Computed values

Compound, Symmetry, Case, Functional, Formation energy [eV/atom]
Sr2MnOS3, P1, -, r2SCAN, -2.02
MnCoGe₂ (manganese cobalt germanide), No. 191, -, r2SCAN, -0.06
Zn3InGaN4, C2, -, r2SCAN, -0.12
Ba2SnO3, P21/c, -, r2SCAN, -2.41
PdGa₂S₄ (palladium gallium sulfide), No. 65, spin-unpolarized, r²SCAN+rVV10, -0.55
SnRu₇O₁₆ (tin ruthenium oxide), No. 65, -, r2SCAN, -1.25
Ti2SiN4, P21/m, -, r2SCAN, -1.45
YbCd₇Al₄As₄S₈, No. 160, -, r²SCAN+rVV10, -0.84